Calculated properties

Formula	Case	Method	Remark	Initial-state O 1s binding-energy shift (relative to its element's mean in the defect-free film) [eV]	Initial-state O 1s binding-energy shift (relative to the same atom without the defect) [eV]
InGaZnO<sub>4</sub> in a low-density amorphous state at 5.53 g/cm³	O atom (bonded to 2 In and 2 Ga; 3.76 Å from the defect) at an O vacancy (charge +2; the missing O was bonded to 2 In, 1 Ga and 1 Zn; nearest metals Zn at 2.2 Å, In at 2.5 Å, In at 2.6 Å, Ga at 3.0 Å and Ga at 3.3 Å)	r2SCAN	not checked against measurements; a learned potential made the glass; includes a lasting rearrangement of the glass; without the cell's charged background, about 0.2 eV higher per unit of positive charge; with the core hole its sign may differ	0.01	-0.06